Simulation summary

Pt on Si's site in 3C-SiC (F-43m) (charge +2, no free-carrier scattering, 1e20 defects/cm³) was studied in HSE06 (partly with r2SCAN force constants) + T-matrix and Boltzmann transport (remark: the same calculation in r2SCAN missed its lab check on dopants that give free carriers; the defect's scattering is probably a little low; from a small supercell, whose images affect the defect strongly), where its κL (300 K, defect IFC perturbation only) equals 359 W m⁻¹ K⁻¹.